Computed values

Q: What does r2SCAN+rVV10 give for the coincidence interface of Rh(111) with Al-terminated α-Al2O3(0001) (matched at 3:1 surface cells, rotated by 30°, Al2O3 strained by -2.2% and -2.2%) (remark: the same calculation in r2SCAN missed its lab check; an idealized interface)?
A: The work of adhesion (W_adh) is 1.95 J/m².

Task: estimate the r2SCAN-D4//ωB97X-D3(BJ) result for the reaction AlH(CH₃)₂(g) + Si₂H₆(g) → Al(SiH₃)(CH₃)₂(g) + SiH₄(g) (remark: not checked against measurements).
Answer: H(TS) − H(separated reactants) at 298 K on the singlet (S = 0) surface 45.0 kJ mol⁻¹

Task: estimate the r2SCAN+rVV10 result for a surface Ru atom (bonded to 6 Al and 4 Ru, and to W of the adsorbate; 0.1 Å above the adsorbate-free surface's top heavy atom) beside reacted WF6 (split into F4W (on Al and Ru) and 2 × F (on Al and Ru)) on bare (110) face of RuAl (surface coverage 1.00 nm⁻²) (remark: other products may be lower).
Answer: minimum Ru–Al bond length 2.55 Å, max. Ru-Al bond distance 2.68 Å, smallest bond length d(Ru–Ru) 2.97 Å, largest bond length d(Ru–Ru) 3.02 Å and bond length between surface Ru and adsorbate W 2.28 Å

Q: What does r2SCAN+rVV10 give for SiMeCl3 adsorbed on α-quartz SiO2(0001) with 9.7 geminal silanols per nm² (not dissociated, surface concentration 0.70E14 cm-2)?
A: The energy cost of deforming the surface to its adsorbed geometry is 0.01 eV, the molecular deformation energy on adsorption is 0.00 eV, the interaction energy between the deformed adsorbate and the deformed surface is -0.39 eV and the dispersion component of the adsorption energy from the nonlocal correlation functional is -0.25 eV.

Task: estimate the r2SCAN ΔSCF result for an In atom (with a share of the trapped electrons; neighbours O at 2.08, 2.11, 2.14 and 2.15 Å; nearest metal In at 2.96 Å; 1.88 Å from the defect) at an O vacancy (charge 0; the missing O was bonded to 3 In; nearest metals In at 1.7 Å, In at 1.9 Å, In at 2.0 Å, Zn at 3.1 Å and Zn at 3.4 Å) in InGaZnO₄ (amorphous, low density, 4.75 g/cm³) (remark: not checked against measurements; a learned potential made the glass).
Answer: XPS chemical shift ΔEb of the In 3d level relative to its mean in the defect-free film -0.45 eV

Q: What does LDA give for wurtzite Al₀.₆₇Sc₀.₃₃N with Ca on 6.25% of the cation sites and compensating vacancies on 2.08% of the N sites (stress-free, one Al₂₉Sc₁₆Ca₃N₄₇ SQS, homogeneous ferroelectric reversal along the path through the layered-hexagonal nonpolar reference) (remark: the same calculation in r2SCAN+rVV10 missed its lab check; real films switch at far lower fields)?
A: The intrinsic coercive field from the maximum slope of the switching path, forward is 9.2 MV/cm and the intrinsic coercive field from the maximum slope of the switching path, backward is 4.6 MV/cm.

Task: estimate the LAK ΔSCF on r2SCAN geometries result for a Ga atom (neighbours O at 1.85, 1.95, 2.05 and 2.07 Å; H at 1.55 Å; nearest metal Ga at 3.06 Å; 1.55 Å from the defect) at interstitial H (charge -1; as H on metal; nearest metals Ga at 1.5 Å, Zn at 2.6 Å, Ga at 3.0 Å, Ga at 3.0 Å and Ga at 3.1 Å) in amorphous indium gallium zinc oxide with an atomic ratio of In:Ga:Zn = 1:3:2 (remark: not checked against measurements; a learned potential made the glass; usually not the lowest form at this charge; without the cell's charged background, about 0.2 eV higher per unit of positive charge).
Answer: XPS chemical shift ΔEb of the Ga 2p level relative to its mean in the defect-free film -0.32 eV

Q: What does RPBE//rev-vdW-DF2 give for the reaction Hf(N(CH3)2)2(NH)* → Hf(N(CH3)2)2N* + H* on Hf/N-terminated HfN(100) (remark: the program warned about an electronic state)?
A: The activation energy from the adsorbed reactant is 1.41 eV.

Task: estimate the r2SCAN ΔSCF result for Sn_Si-S_Si in diamond cubic silicon (Fd3̄m) (charge +2, atom: Si with 3 Si at 2.35 to 2.37 Å and 1 S at 2.39 Å, 2.4 Å from the defect) (remark: such values missed their lab check; one k-point can split like atoms by about 0.3 eV; the frozen core may make Si's shifts 10 to 20% too large; less sure, as charge may have moved towards the hole).
Answer: Si 2p BE shift vs. pristine crystal 1.52 eV and ΔEB(Si 2p) due to final-state effects (vs. the pristine host) -0.06 eV

Task: estimate the scalar-relativistic r2SCAN result for an isolated pair of neutral Rb and Tc atoms (lowest electronic state found) (remark: the basis may hold a barely bound electron too tightly).
Answer: E(next) − E(lowest) for the electron configurations found at R = 0.35 Å 0.34 eV

Q: What does r2SCAN-D4//ωB97X-D3(BJ) give for the gas-phase ion-pair formation e⁻ + BF(NH2)2 → BF(NH2)⁺ + NH2⁻ + e⁻ (remark: not checked against measurements)?
A: The thermochemical reaction threshold ΔE(0 K) is 12.06 eV.

Q: What does PBEsol give for vacancies created by randomly removing Lu atoms in lutetium monosilicide (Cmcm) (12% of Lu sites, equivalent to 6.2 per 100 total lattice sites)?
A: The root mean square deviation (RMSD) of atomic positions from the lattice sites is 0.05 Å and the largest principal strain against the perfect crystal at equal volume (in any cell, uncertain by up to 2 points) is 0.4 %.

Task: estimate the transition-state theory on r2SCAN+rVV10 result for the reaction Si-C + H2O → Si-OH + H-C of one molecule with one Si-C bond in hydrogenated amorphous silicon carbonitride (a-SiCN:H, 21 at.% H, Si₄₆N₃₂C₂₆H₂₈ cell) (at one 1.92 Å bond picked for a low transition state, with the attacked Si bonded to 1 H, 1 N and 2 C, and the leaving C to 1 H and 3 Si at angles of 97°, 112° and 133° to the bond) (remark: not checked against measurements; the glass is a bond-switching model; other bonds change too; this glass's gap and easiest reactions may be those of defects; may be several orders of magnitude too high; no tunnelling or back reaction).
Answer: log₁₀ k (k in s⁻¹, from the reactant complex, 25 °C) 0.9 and log₁₀ of the pseudo-first-order rate constant per bond in s⁻¹, in equilibrium with gas at 1 bar and 25 °C 0.7

Q: What does PBE0-D3(BJ) give for the gas-phase reaction SiHMe(OEt)2 + HF → SiMeF(OEt)2 + H2 (remark: not checked against measurements; the barrier from the reactants' complex may be much higher)?
A: The enthalpy of activation, ΔH‡, at T = 298 K for a single step, with separated reactants as the zero of enthalpy is 90.6 kJ mol⁻¹ and the Eyring activation entropy of one step at 298 K and 1 bar, with separated reactants as reference is -153 J/(mol K).

Q: What does PBEsol on r2SCAN+rVV10 geometries give for a polar o-phase (Pca21) HfO₂ (101) film with 6 layers of metal ions and vacuum on both sides (c-axis polarization, 1×2 surface periodicity, positive face gaining and negative face losing 1 O²⁻ per 73 Å²) (remark: not checked against measurements)?
A: The specific surface energy (mean of both faces) is 1.8 J/m², the ΔE vs. bulk monoclinic (P21/c) is 723.5 meV per cation, the total energy of the corresponding bulk phase relative to the bulk m-phase (P21/c) is 60.0 meV per cation, the energy change relative to the bare film per pair of surface charges added (negative = favorable) is -1.797 eV and the difference in vacuum energy level, positively poled face minus negatively poled face is 0.25 eV.

Q: What does r2SCAN+rVV10 give for the reaction O-H* + HfCpCl3 → O-HfCl3* + CpH (HfCpCl3 = trichloro(cyclopentadienyl)hafnium) on O-covered TiN(111) (1 ML O in the sites the next N layer would occupy), 1/3 of the O carrying H (0.93 nm² periodic slab model) (remark: this method missed its lab check on barriers)?
A: The ETS − EIS, with the adsorbed state as initial state (IS) is 1.07 eV and the transition-state energy referenced to the reactants at infinite separation is 0.14 eV.